DFT results

## amorphous In2O3, H atom (of a hydroxyl; nearest O at 1.028 and 1.49 Å; its O has In at 2.16 Å (which has 6 O), In at 2.28 Å (5 O), In at 2.40 Å (6 O)) at interstitial H (charge -1; as a hydroxyl; nearest metals In at 2.3 Å, In at 2.7 Å, In at 2.7 Å, In at 2.8 Å and In at 3.1 Å)
HSE06 on r2SCAN geometries results
remark: such values missed their lab check, which had only other elements; a learned potential made the glass; it may ionize in a larger cell; metals trap two of the electrons, and in HSE06 such forms are almost never as stable as charge +1; includes a lasting rearrangement of the glass
quadrupole coupling C_Q of ²H: 0.140 MHz
field-gradient asymmetry η: 0.13

## unsupported (210) nanosheet comprising 3 cationic layers of antipolar Pbca-HfO2, indexed on a 10.0 × 5.2 × 5.0 Å cell, bare
HSE06 on r2SCAN+rVV10 geometries results
remark: not checked against measurements; it may have no barrier to the lower form; only metastable; the k-mesh can miss a band edge
electron affinity (face with the higher vacuum level): 2.03 eV